crystal & case & theory & remark & log10 of the equilibrium fractional coverage by the intact molecule, ignoring reactions (250 °C) \\
\hline
OH-terminated amorphous SiO₂ (4.1 OH nm⁻²) & trimethoxy(phenyl)silane adsorbed, 1.45 nm² cell, gas at 10 Pa & transition-state theory on rev-vdW-DF2//r²SCAN+rVV10 & not checked against measurements; one patch of a glass that a learned potential made; the slab has a lower form & -3.6 \\